DFT results

[r²SCAN molecular dynamics] partially Cl-substituted H–Si(111), one H per top Si atom before 5.2 H→Cl exchanges per nm², one impact of a neutral 25 eV Ar atom, at the instant of maximum force on the projectile, normal incidence onto a 0 K slab, aimed 0.1 Å from the highest Si, flight line 0.10 Å from H (1.5 Å above the top) and 0.10 Å from Si (at the top) (remark: one trajectory, not a mean): force acting on the projectile = 17.7 eV/Å, d(projectile–nearest H) = 1.26 angstrom, projectile depth d below the host's uppermost atom (d < 0 above it) = -2.23 angstrom, projectile KE = 15.24 eV